DFT-r2SCAN gives the Hf$_{\mathrm{Fe}}$[0] defect in Hf$_{3}$FeCo$_{2}$ (P-3m1, No. 164) (36-atom supercell) an electronic density of states near the Fermi level (within about 0.4 eV) of 0.520 states/eV per atom, a spin polarisation in the vicinity of the Fermi level of 40.64 %, a total spin moment per cell of 14.2 μ_B and a maximum atom-resolved spin moment of 1.340 μ_B.
DFT-r2SCAN predicts that Ru substituting for Rh in RhAs3 (Im-3) (1 in 8) has a substitution energy E$_{sub}$ of 0.71 eV.
DFT-r2SCAN gives Mg$_{2}$Nb$_{2}$O$_{7}$ (C2/m, No. 12) an average volume per atom of 13.5 Å3/atom.
SevenNet-l3i5 (machine-learned potential) predicts that Y$_{2}$Sb (001) (Pnma, No. 62) (14.4 Å thick film) has a γ$_{surf}$ of 0.71 J m-2.